With HSE06 (partly with r2SCAN force constants) + T-matrix and Boltzmann transport, we obtain for W on the Al site ($\mathrm{W_{Al}}$) in wurtzite AlN (defect density 1e20 cm-3, +1 charge state, 2 unpaired spins, electron-phonon scattering not included) (remark: the same calculation in r2SCAN missed its lab check on dopants that give free carriers; the defect's scattering is probably a little low; leaves out scattering by the defect's spin or reorientation) an avg. phonon-defect relaxation rate 1/τ$_{def}$ (f = 2 THz) of 51 ns⁻¹, an avg. phonon-defect relaxation rate 1/τ$_{def}$ (f = 3 THz) of 170 ns⁻¹, an avg. phonon-defect relaxation rate 1/τ$_{def}$ (f = 4 THz) of 320 ns⁻¹, an avg. phonon-defect relaxation rate 1/τ$_{def}$ (f = 6 THz) of 84 ns⁻¹, an avg. phonon-defect relaxation rate 1/τ$_{def}$ (f = 8 THz) of 89 ns⁻¹ and an avg. phonon-defect relaxation rate 1/τ$_{def}$ (f = 12 THz) of 90 ns⁻¹. Calculations on an isolated [001] wire in vacuum, 0.61 nm in diameter, of Al$_{3}$Ti [I4/mmm, no. 139] (D022 structure, 16 atoms per repeat, as Al12Ti4) with DFT-r2SCAN (remark: this method missed its lab check on elements' work functions; partly reconstructed from the ideal cut; magnetic here, unlike the bulk, perhaps spuriously) yield a Φ of 4.26 eV. Calculations on an O atom (bonded to 2 In and 1 Ga at 1.85 to 2.23 Å) in amorphous 10:1:1 indium-gallium-zinc oxide (quenched, defect-free, sample ID 3) with r2SCAN with semicore states (remark: such values missed their lab check; a learned potential made the glass) yield a ¹⁷O quadrupolar coupling constant C_Q of 3.66 MHz. Calculations on Sn on the La site ($\mathrm{Sn_{La}}$) in A-type La$_{2}$O$_{3}$ with DFT-r2SCAN yield a net atomic charge of Sn from Bader analysis, defect charge state +1 of 2.45 e and a net atomic charge of Sn from Bader analysis, defect charge state -1 of 1.36 e.